First-principles data

Mg₄SnSiO₈ (F4̄3m, cubic); SevenNet-0 (machine-learned potential); lowest zone-centre optic mode frequency (negative when imaginary) 152.0 1/cm